Computed values

bilayer of GaSe-type Ga2SSe (S-Ga-Ga-Se from the bottom) on HfS2 sliding from AbC AccA to AbC BaaB stacking, stacking notation starts at the bottom, capitals mark anions, common in-plane lattice imposed on the layers
functional: optB86b-vdW
remark: not checked against measurements
lattice constant: 3.648 Å
change in electrostatic potential difference across the slab (vacuum above minus vacuum below): -49.2 mV
switchable out-of-plane polarization P_2D (half the absolute change in dipole per area): 0.218 pC/m

amorphous In-Ga-Zn-O (In:Ga:Zn = 1:1:2), 12 O atoms (those within 4 Å of the defect) at interstitial H (charge -1; as H on metal; nearest metals Zn at 1.7 Å, Ga at 1.7 Å, Zn at 2.6 Å, Ga at 3.2 Å and In at 3.3 Å)
functional: DFT (r2SCAN)
remark: not checked against measurements; a learned potential made the glass; usually not the lowest form at this charge; includes a lasting rearrangement of the glass; without the cell's charged background, about 0.2 eV higher per unit of positive charge
mean O 1s binding energy shift in the initial-state approximation, relative to the same atoms without the defect: -0.12 eV

the aqueous cleavage of the Si-Si bond of Si(SiH3)F2-SiH3 (a cluster model of silicon) by OH⁻, no further explicit waters, etchant at 1 mol/L, associative path
functional: DLPNO-CCSD(T)/CBS//B3LYP-D4 plus ωB97M-V/SMD solvation
remark: this method missed its lab check; in ωB97M-V/SMD it lies below a neighboring minimum, so is no barrier from that side; with so few waters the separated reactants lie too high, so the etchant seems too reactive
Gibbs free energy of TS3 (H transfer) relative to the separated reactants at 25 °C: -83.5 kJ/mol

HfZrO4 [Pc], Al on Zr's site next to F on O's site, polar orthorhombic phase, Hf and Zr in alternate (001) planes, charge +1, spin 1/2, on the O site with 2 Hf and 1 Zr at a mean 2.11 Å, about C1 symmetry, nucleus: Al with 5 O at 1.87 to 1.97 Å, part of the defect, 1.89 Å from the atom with the most spin
functional: r2SCAN on HSE06 geometries
remark: a lower, rearranged state exists
quadrupole coupling constant CQ(²⁷Al): 10.3 MHz
N↑ − N↓ in the atom's Voronoi cell: -0.011 electrons